Calculated properties

With r2SCAN+rVV10, we obtain for rhombohedral Rb4Ce3NpS8 [R-3m, rhombohedral] an energy above the convex hull of 0.0 meV atom⁻¹, a cohesive energy per atom of 4.95 eV per atom and a theoretical density of 4.44 g/cm3.